Computed values

formula	space group	system	functional	remark	result
bare W(110)	-	reaction SiMe2(nBu)(NMe2) → C8H20NSi* + H* (by C-H scission; SiMe2(nBu)(NMe2) = butyl(dimethylamino)dimethylsilane), 1.13 nm² cell, gas at 10 Pa	transition-state theory on optB88-vdW//r2SCAN+rVV10	r2SCAN+rVV10 missed its lab check on sticking probabilities; crowded by its periodic images	activation energy of the reaction from the adsorbed state, from the local Arrhenius slope at 250 °C 0.30 eV; log10 of the surface reaction rate constant relative to the adsorbed state, k in s⁻¹, T = 250 °C 9.4; log10 of the back-reaction rate constant in s⁻¹ at 250 °C 0.8; log10 of the reaction probability at 250 °C 0.0
amorphous Al2O3 on amorphous InGaZn4O7	-	Al atom (bonded to 5 O at 1.82 to 1.97 Å; 2.6 Å from the defect's centre; 1.9 Å into the amorphous Al2O3 from the interface) at interstitial H (charge +1; 1.1 Å into the amorphous Al2O3 from the interface) in a stack	PBEsol ΔSCF on HSE06 geometries	atoms' shifts narrowly missed their lab check; one small model of the interface; the frozen core made Al's shifts 12% off in test molecules	ΔBE(Al 2p) vs. the interior mean of defect-free amorphous Al2O3 0.78 eV; Al 2p core-level shift in the initial-state approximation, relative to the average for atoms inside the amorphous Al2O3 in the absence of the defect 0.87 eV; Al 2p binding energy shift arising from final-state effects, relative to the average line inside the amorphous Al2O3 in the absence of the defect -0.09 eV
B2 YCd	-	r2SCAN structure	HSE06 + Boltzmann transport with a constant mean free path	the same calculation in r2SCAN missed its lab check	apparent carrier density 1/(e·abs(⟨RH⟩)) at 295 K 3.86 ×10²² cm⁻³; μ_Hall/ℓ (T = 295 K, MFP ℓ in nm) 1.24 cm2/V·s
an isolated pair of neutral Br and Sn atoms	-	lowest electronic state found, relative to the separate atoms	scalar-relativistic r2SCAN	not checked against measurements	pair potential V(r) at r = 0.3 Å 10416.3 eV; pair potential V(r) at r = 0.35 Å 7075.8 eV; pair potential V(r) at r = 0.4 Å 4997.5 eV; pair potential V(r) at r = 0.45 Å 3517.2 eV; pair potential V(r) at r = 0.5 Å 2545.0 eV; pair potential V(r) at r = 0.6 Å 1443.3 eV
TiCl4/C54-TiSi2(111) (Si termination, Cl precoverage 10.3 nm⁻²)	-	1.36 nm² cell	optB88-vdW//rev-vdW-DF2	may include a further rebuilding of the surface; a rough estimate, and no saddle; the path's top lies elsewhere	energy barrier for the molecule to penetrate the adlayer, relative to the gas phase 0.54 eV
amorphous mixed oxide of indium, gallium and zinc in the atomic proportions 2:1:1	-	Zn atom (bonded to 4 O at 1.91 to 2.13 Å), defect-free, quenched sample 5	r2SCAN with semicore states	such values missed their lab check; a learned potential made the glass	⁶⁷Zn quadrupole coupling constant (C_Q) 28.1 MHz
cubic Sc2O3	-	As(O)	DFT-r2SCAN	-	number of unpaired electrons in the +5 charge state 0.0; number of unpaired electrons in the +4 charge state 1; number of unpaired electrons in the +3 charge state 0.0; number of unpaired electrons in the +1 charge state 0.0; number of unpaired electrons in the -1 charge state 0.0; As local moment for q = +4 (PAW sphere) 0.32 Bohr magnetons
wurtzite GaN	-	O(i)	r2SCAN with HSE06 band edges	a lower state may be missing; the host's gap may be too narrow	trap level Et − Ev (+1/0) 1.17 eV; trap depth Ec − Et (+1/0) 2.04 eV; trap level Et − Ev (0/−2) 2.68 eV; trap depth Ec − Et (0/−2) 0.53 eV
cubic Sc3TlB	Pm-3m	r2SCAN structure	r2SCAN + Boltzmann transport with a constant mean free path	this method missed its lab check	ordinary Hall coefficient for ωcτ ≪ 1 at 295 K (RH < 0 for electrons) 5.79 ×10⁻¹⁰ m³/C
amorphous InGaZnO4 of low density (5.24 g/cm³)	-	O atom (bonded to 2 In and 1 Zn; 2.82 Å from the defect) at an O vacancy holding two H (charge +2; as one H on metal and a hydroxyl; the missing O was bonded to 1 In, 1 Ga and 1 Zn; nearest metals Ga at 1.6 Å, Zn at 2.0 Å, Zn at 3.0 Å, In at 3.0 Å and In at 3.6 Å)	HSE06 on r2SCAN geometries	such values missed their lab check; a learned potential made the glass; the sign means little, as η is near 1	¹⁷O C_Q 5.81 MHz
amorphous In-Ga-Zn oxide (In:Ga:Zn = 10:1:1)	-	O atom (neighbours In at 2.08 Å (which has 5 O), In at 2.11 Å (6 O), In at 2.16 Å (6 O)), defect-free, quenched sample 2	LAK ΔSCF on r2SCAN geometries	not checked against measurements; a learned potential made the glass	O 1s core-level binding energy shift relative to the O average in the defect-free film -0.66 eV
silanol-terminated SiO2(101) in the α-cristobalite structure, αOH = 4.9 OH/nm² (single silanols only)	-	reaction O-Hf(C5H5)(NMe2)2* + H2S → O-Hf(C5H5)(NMe2)(SH)* + HNMe2 (co-reactant's ligand exchange; following O-H* + HfCp(NMe2)3 → O-Hf(C5H5)(NMe2)2* + HNMe2; the grafted Hf is bonded to one O of the surface), 1.63 nm² cell	rev-vdW-DF2//r2SCAN+rVV10	r2SCAN+rVV10 missed its lab check on barriers; a lower path may exist	transition-state energy relative to the adsorbed state 0.68 eV; transition state energy with respect to the isolated reactants 0.26 eV; reverse activation energy from the adsorbed products 0.78 eV
an isolated pair of neutral Ti and W atoms	-	lowest electronic state found, the interaction energy over the bare nuclei's repulsion	scalar-relativistic r2SCAN	not checked against measurements	ratio of the interatomic potential to the unscreened nuclear Coulomb repulsion at 0.3 Å 0.117; ratio of the interatomic potential to the unscreened nuclear Coulomb repulsion at 0.35 Å 0.0909; ratio of the interatomic potential to the unscreened nuclear Coulomb repulsion at 0.4 Å 0.0709; ratio of the interatomic potential to the unscreened nuclear Coulomb repulsion at 0.45 Å 0.0556; ratio of the interatomic potential to the unscreened nuclear Coulomb repulsion at 0.5 Å 0.0442; ratio of the interatomic potential to the unscreened nuclear Coulomb repulsion at 0.6 Å 0.0289
diamond cubic Si	Fd-3m	In on Si's site next to interstitial Fe, charge +1, spin 2, about Cs symmetry	DD-PBE0 on HSE06 geometries	-	net spin magnetization summed over all Fe sites 2.74 electrons; net spin magnetization summed over all In sites 0.09 electrons; net spin magnetization summed over all Si sites 1.17 electrons
gas-phase reaction NbH5 + NH3 → NbH4(NH2) + H2	-	-	transition-state theory on CCSD(T)//ωB97M-V	not checked against measurements; the reactants first form a complex; the barrier from the reactants' complex may be much higher	decadic logarithm of the rate per molecule (s⁻¹) at T = 300 °C with 100 Pa of the co-reactant 6.9; decadic logarithm of the rate per molecule (s⁻¹) at T = 400 °C with 100 Pa of the co-reactant 6.3
gaseous Li(allyl)	-	name: (allyl)lithium	r2SCAN-D4//ωB97X-D3(BJ)	not checked against measurements; more diffuse functions might bind the anion more	adiabatic electron affinity 0.25 eV; VDE (anion) 0.26 eV
4H-SiC	P63mc	F on C's site next to a vacancy of Si, 4H polytype, charge +2, spin 3/2, on the hexagonal site of Si and the quasi-cubic site of C, about Cs symmetry, nucleus: Si with 4 C at 1.84 to 1.89 Å, 1.84 Å from the atom with the most spin	DFT-HSE06	a state with opposed spins is lower; not HSE06's ground state	site spin magnetisation (Voronoi-cell integration) 0.013 electrons; s contribution to the site's PAW-sphere spin magnetisation -0.004 electrons; net p-electron spin within the atom's projector augmented-wave sphere -0.008 electrons; d contribution to the site's PAW-sphere spin magnetisation 0.013 electrons
gaseous WBr3	-	-	PBE0-D3(BJ)	-	ΔE(BS doublet − quartet) 59.4 kJ mol⁻¹
a-HfO2 slab with 6.7 surface OH per nm²	-	inhibitor layer of diethyl disulfide (bound by Et2S2 → Et2S2*), 1.19 nm² cell	ωB97M-V//r2SCAN+rVV10	r2SCAN+rVV10 missed its lab check on layers' densities and losses; one more molecule would fit; one patch of a glass that a learned potential made; this layer may not form	areal density at saturation (limit: no sites left, or further molecules bound more than 0.5 eV less strongly than the first) 0.8 molecules per nm²
the gas-phase reaction Zn(NEt2)2 → ZnH(NEt2) + EtN=CHMe	-	-	ωB97M-V//PBE0-D3(BJ)	not checked against measurements	single-step enthalpy barrier at 298 K 177.5 kJ mol⁻¹; Gibbs free energy of activation at 298 K and 1 bar (one step) 177 kJ mol⁻¹; Gibbs free energy of activation at 500 K and 1 bar (one step) 176 kJ mol⁻¹; Gibbs free energy of activation at 700 K and 1 bar (one step) 174 kJ mol⁻¹
amorphous mixed oxide of indium, gallium and zinc in the atomic proportions 2:1:3	-	In atom (bonded to 5 O; 3.78 Å from the defect) at an O vacancy (charge 0; the missing O was bonded to 2 In and 2 Zn; nearest metals Zn at 1.6 Å, In at 1.7 Å, In at 2.4 Å, Zn at 2.4 Å and Zn at 3.7 Å)	HSE06 on r2SCAN geometries	such values missed their lab check, which had only other elements; a learned potential made the glass	C_Q(¹¹⁵In) -284 MHz
cubic C	Fd-3m	H(i)-N(C) pair, charge +1, spin 1/2, about C3v symmetry, nucleus: C with 4 C at 1.53 to 1.56 Å, 2.53 Å from the atom with the most spin, mean of 6 alike	r2SCAN on HSE06 geometries	in a test radical the isotropic part was over 25% off the all-electron value	¹³C isotropic hyperfine parameter a_iso 7.18 MHz; dipolar part of the ¹³C hyperfine interaction, (A∥ − A_iso)/2 1.02 MHz
Y–O scission reaction between H3PO4 and a water-solvated yttrium silicate cluster (Y(OH)2(H2O)-OSi(OH)3)	-	3 further explicit waters, etchant at 1 mol/L, a path on which the metal first binds the new group	ωB97M-V/SMD//B3LYP-D4	this method missed its lab check; includes the metal's uptake of water; the metal may hold too few waters; forms with a further bridge, which can be much lower, were left out	reactant-complex free energy at 25 °C, referenced to the free reactants -102.3 kJ mol⁻¹; ΔG_TS1 relative to the sum of the isolated reactants (Y–O bond making, T = 25 °C) -89.6 kJ mol⁻¹; ΔG of the first intermediate (bond unbroken, new non-aqua ligand on the metal) vs. separated reactants at 25 °C -132.0 kJ mol⁻¹; relative Gibbs energy of TS2 (2 H transfers, 25 °C, separated reactants = 0) -108.8 kJ mol⁻¹; Gibbs free energy of the second intermediate (bond intact, new non-water ligand on the metal) relative to the separated reactants at 25 °C -118.3 kJ mol⁻¹; Gibbs energy ΔG of the post-reactive complex relative to the reactants at infinite separation (25 °C) -97.2 kJ mol⁻¹
acid ionization [Pt(OH)2(H2O)2](aq) ⇌ H⁺(aq) + [Pt(OH)3(H2O)]⁻(aq)	-	-	ωB97M-V/SMD//B3LYP-D4 with 12 explicit outer waters plus a DLPNO-CCSD(T) correction found without them	the same calculation in ωB97M-V/SMD missed its lab check; the method's mean absolute error on like measurements is 1.9 log units	−log₁₀ Ka (T = 25 °C) 8.5
Sr2TiO4 in the Ruddlesden-Popper structure with lanthanum and sodium dopants on strontium sites (1 La and 1 Na in 4 formula units)	-	lowest arrangement found, stress-free, space group Cm, the ideal Ruddlesden-Popper cell's axes a ≤ b	DFT-PBEsol	not checked against measurements; includes local shifts around the defects	mean polar displacement Δ_Ti along a 0.000 Å; polar displacement parallel to b averaged over titanium sites 0.020 Å; average Ti polar off-centering along c 0.051 Å
cyclo[CH(O)CHCHCHCHCH](ads) on Mo(321)	-	-	r2SCAN+rVV10//rev-vdW-DF2	the same calculation in rev-vdW-DF2 missed its lab check	ΔEf (vs. H2O(g), CH4(g), H2(g)) 4.17 eV
AlMe2Cl on the (110) face of bare Nb	-	coverage 0.81 per nm², reacted: split into AlCH3 (on Nb), CH3 (on Nb) and Cl (on Nb), 1 Al-C and 1 Al-Cl bonds opened	vdW-DF2	the same calculation in r2SCAN+rVV10 missed its lab check; counts from the monomer, though the vapour can be largely dimers; other products may be lower	reactive adsorption energy from the gas (negative if exothermic) -2.05 eV
gas-phase dissociation Sn(tBu) → Sn + tBu	-	-	ωB97M-V//ωB97X-D3(BJ)	not checked against measurements; an atom's spin-orbit lowering may be too small	D_0 1.75 eV
amorphous indium gallium oxide with an atomic In:Ga ratio of 2:1	-	O atom (bonded to 2 In and 1 Ga; 2.24 Å from the defect) at interstitial H (charge +1; as a hydroxyl; nearest metals In at 2.6 Å, In at 2.6 Å, In at 2.9 Å, In at 3.2 Å and Ga at 3.4 Å)	DFT-r2SCAN	not checked against measurements; a learned potential made the glass; without the cell's charged background, about 0.2 eV higher per unit of positive charge; with the core hole its sign may differ	initial-state O 1s binding energy relative to the average for oxygen in the defect-free film -0.19 eV; ΔEB(O 1s, initial state) with respect to the same site in the defect-free cell 0.17 eV
one Ni atom on substrate-free graphene with a hexagonal six-atom vacancy whose 6 undercoordinated edge atoms are exchanged for O	-	-	rev-vdW-DF2 on r2SCAN+rVV10 geometries	the same calculation in r2SCAN+rVV10 missed its lab check	binding energy at the global-minimum site with respect to the free atom, positive if bound 1.45 eV; relative energy of the deepest site (zero: adatom on pristine sheet) 0.06 eV
an adlayer of CO on Si-terminated tetragonal MoSi2(112)	-	1.24 nm² cell	optB88-vdW//rev-vdW-DF2	not checked against measurements; the surface itself rearranges	mean adsorption energy (per adsorbate, negative for favorable adsorption) at a surface density of 6.5 nm⁻² -0.71 eV; mean adsorption energy (per adsorbate, negative for favorable adsorption) at a surface density of 8.1 nm⁻² -0.71 eV; mean adsorption energy (per adsorbate, negative for favorable adsorption) at a surface density of 9.7 nm⁻² -0.64 eV
H interstitial in amorphous Ga-Zn-O (Ga:Zn = 5:1)	-	mean over samples	DFT-r2SCAN	a learned potential made the glass; the activation energy is too high, to judge by measurements	macroscopic migration barrier, highest saddle on the easiest long-range path minus deepest-site energy, q = +1 1.35 eV